- otherwise H-covered Si(001)-2×1, band of the Si-Si stretch of SiH2 bonded to two Si (mixed with the Si-Si stretch of SiH3 bonded to Si; one mode per cell) at the reacting site after the step Si2H6(g) → Si2H5* + H* (at the two atoms of one dimer (bare Si and bare Si)), 2.4 nm² cell: rev-vdW-DF2 (remark: the product may have lower forms) harmonic frequency 457 cm⁻¹
- hydroxylated monoclinic HfO2(-111), with 2.3 terminal OH and 2.3 bridging OH per nm², band of the rock of CH3 bonded to C (mixed with the twist of CH2 bonded to Al and C; wag of CH2 bonded to Al and C; the lower in wavenumber of 2 such; 4 modes per cell) at the reacting site after the step O-H* + AlEt3 → O-AlEt2* + C2H6, 1.3 nm² cell: rev-vdW-DF2 (remark: such values missed their lab check in r2SCAN+rVV10; the product may have lower forms) mean harmonic wavenumber weighted by IR intensity 919 cm⁻¹
- amorphous InGaZnO4 with a surface OH density of 6.9 nm⁻², band of the Al-Cl stretch of Cl bonded to Al (one mode per cell) at the reacting site after the step O-AlCl2* + H2O → O-AlCl(OH)* + HCl (earlier: AlCl3 monomer binds at O-H and loses Cl as HCl), simulation cell of 1.2 nm²: PBEsol (remark: such values missed their lab check in r2SCAN+rVV10; one small patch, and a learned potential made the glass; the product may have lower forms) harmonic frequency 519 cm⁻¹
- Ru(0001)-(2×2)-O (hcp hollow, 1/4 ML), band of the Ru-O stretch of O bonded to three Ru and Ti (the lower in wavenumber of 2 such; 2 modes per cell) at the reacting site after the step Ti(NMe2)4 → Ti(NMe2)3* + NMe2*, simulation cell of 1.0 nm²: r2SCAN+rVV10 (remark: such values missed their lab check in r2SCAN+rVV10; the product may have lower forms) mean harmonic wavenumber weighted by IR intensity 430 cm⁻¹, harmonic frequency with H replaced by D 408 cm⁻¹